First-principles data

[r²SCAN] Ti4BiSb (space group Cmmm): net magnetic moment μ = 0.3 μB per atom
[r²SCAN] AgPtLa2Ge4 (space group Amm2, #38): shortest Pt–Ge bond length = 2.47 angstrom, shortest Ag–Ge bond length = 2.50 angstrom, shortest La–Ge bond length = 3.25 angstrom, shortest La–Ag bond length = 3.33 angstrom